DFT results

1. largely disordered LaMo gate on a-ZrO2, interfacial oxygen 2 nm⁻²: r2SCAN (remark: a learned potential made the glass) Φm,vac (separated metal slab) 2.801 eV, unrelaxed interfacial separation energy per unit area 4.069 J/m²
2. Hf3Sb gate on a-HfO2: r2SCAN (remark: a learned potential made the glass) Φm,vac (separated metal slab) 3.478 eV, unrelaxed interfacial separation energy per unit area 2.643 J/m²
3. Hf3Ti gate on a-HfSiO4: r2SCAN (remark: a learned potential made the glass) Φm,vac (separated metal slab) 3.452 eV, unrelaxed interfacial separation energy per unit area 3.311 J/m²
4. crystalline Ta3TiN4 gate on a-ZrO2: r2SCAN (remark: a learned potential made the glass) Φm,vac (separated metal slab) 4.664 eV, unrelaxed interfacial separation energy per unit area 1.287 J/m²